Calculated properties

c-In2O3, O self-interstitial paired with the H interstitial, charge +1, C1 symmetry, local vibrational mode: the 3rd highest of 4, a bend or wag of H across its bond to O; PBEsol at r2SCAN's lattice; harmonic wavenumber for a supercell of 80 lattice sites with single-k-point sampling: 1085 cm-1
alpha-quartz O2Si (P3221, no. 154), H interstitial paired with Hf on the Si site, charge -1, C1 symmetry, local vibrational mode: the highest of 4, mainly a stretch of Hf-H; HSE06 at r2SCAN's lattice; harmonic wavenumber for a supercell of 72 lattice sites with single-k-point sampling: 1639 cm-1
4H-SiC (P63mc), B on C's site next to interstitial C, 4H polytype, charge -1, Cs symmetry, local vibrational mode: the highest of 3 found about its light atoms, shared by the defect's C and B; r2SCAN meta-GGA; ω_harm: 1359 cm-1; harmonic LVM frequency for ¹⁰B instead of ¹¹B at the defect B site: 1397 cm-1; harmonic vibrational wavenumber after ¹²C → ¹³C isotopic substitution of the defect's C: 1337 cm-1
β-Si3N4(0001) functionalized with NH2 at 6.0/nm² and NH at 6.0/nm², band of the symmetric C-H stretch of CH3 bonded to O (one mode per cell) at the reacting site after the step N-H* + Hf(MeCp)2Me(OMe) → N-Hf(MeCp)2(OMe)* + CH4, computational cell 1.5 nm² in area; r2SCAN+rVV10 (remark: such values missed their lab check in r2SCAN+rVV10; the product may have lower forms); harmonic vibrational wavenumber ν̃: 2950 cm-1; anharmonic frequency (Morse estimate): 2816 cm-1; harmonic wavenumber with deuterium substituted for hydrogen: 2113 cm-1
H-covered Si(001)-2×1, band of the bend of GeH bonded to three Si (2 modes per cell) at the reacting site before the step BH3(g) + H* → BH2* + H2(g) (at a surface Ge atom next to Si), 2.4 nm² cell; r2SCAN+rVV10; intensity-weighted mean harmonic frequency: 565 cm-1; harmonic wavenumber with deuterium substituted for hydrogen: 403 cm-1
sinoite (N2OSi2), H interstitial paired with the H interstitial, charge 0, Cs symmetry, local vibrational mode: the only one, mainly a stretch of H-H; PBEsol at r2SCAN's lattice; ω_harm: 4250 cm-1
GaN, H interstitial paired with a vacancy on the N sublattice, charge 0, Cs symmetry, local vibrational mode: the highest of 3, an asymmetric Ga-H-Ga stretch; HSE06 at r2SCAN's lattice (remark: rough, as the stretch pulls hard on its neighbours); ω_harm: 1750 cm-1
(-111) facet of monoclinic HfO2 hydroxylated to 2.3 terminal and 2.3 bridging OH sites per nm², band of the O-H stretch of OH bonded to Hf (one mode per cell) at the reacting site before the step O-H* + ZnEt2 → O-ZnEt* + C2H6, computational cell 1.3 nm² in area; DFT (PBEsol) (remark: such values missed their lab check in r2SCAN+rVV10); harmonic vibrational wavenumber ν̃: 3704 cm-1